When rhombohedral calcium zirconium antimonide (CaZrSb2) (R3m, #160) is calculated with HSE06, the theoretical band gap with spin-orbit coupling is 0.00 eV.
When cubic rubidium silver lutetium iodide (Rb2AgLuI6) (Fm-3m, #225) is calculated with r2SCAN+rVV10, the mean electron mass is 0.26 electron masses.
We ran r2SCAN+rVV10 on tetragonal Tl2HgSiSe4 (I-42m, #121) and found that its bulk modulus is 33 GPa.
We ran r2SCAN+rVV10 on rhombohedral potassium tin phosphide (KSn2P2) (R-3m, #166) and found that its interband ε2 (0.5 eV) is 0.00, its interband ε2 (0.75 eV) is 0.01, its interband ε2 (1 eV) is 2.6, its interband ε2 (1.25 eV) is 14, its interband ε2 (1.5 eV) is 6.9 and its interband ε2 (2 eV) is 4.7.
We ran r2SCAN on orthorhombic La6CuAu5 intermetallic (Immm, #71) and found that its electrons per atom (filled shells, La 5d) is 2.2, its band centre from the Fermi level (filled shells, La 5d) is -2.30 eV, its electrons per atom (filled shells, La 4f) is 0.2, its band centre from the Fermi level (filled shells, La 4f) is -1.95 eV, its electrons per atom (filled shells, Cu 3d) is 9.7 and its band centre from the Fermi level (filled shells, Cu 3d) is -2.84 eV.
When hcp nickel (P63/mmc, #194) is calculated with r2SCAN, the reflectance (450 nm) is 66 %, the reflectance (550 nm) is 70 %, the reflectance (633 nm) is 72 % and the reflectance (650 nm) is 73 %.
We ran r2SCAN on orthorhombic La6Zn5Bi intermetallic (Cmmm, #65) and found that its mean Bader charge (La) is 1.16 e, its mean Bader charge (Zn) is -1.09 e and its mean Bader charge (Bi) is -1.51 e.
When Co3GeN (Cmcm) is calculated with r2SCAN, the volume is 10.3 Å³ per atom.
When La2Ni4AuSi3 (P-4m2) is calculated with r2SCAN, the interband ε2 (3 eV) is 9.7 and the interband ε2 (5 eV) is 8.3.
When C19H15BBrNO2 (P-1) is calculated with HSE06, the theoretical band gap is 2.73 eV.
We ran r2SCAN on LaTa2O6 (C2/m) and found that its reflectance (450 nm) is 13 %, its reflectance (550 nm) is 13 %, its reflectance (633 nm) is 19 % and its reflectance (650 nm) is 22 %.
When tetragonal Pd5Pt4Ag intermetallic (P4/mmm, #123) is calculated with r2SCAN, the absorption of a small sphere in water (400 to 700 nm) is 14 μm²/μm³ and the absorption of a small sphere in water (700 to 1350 nm) is 2.5 μm²/μm³.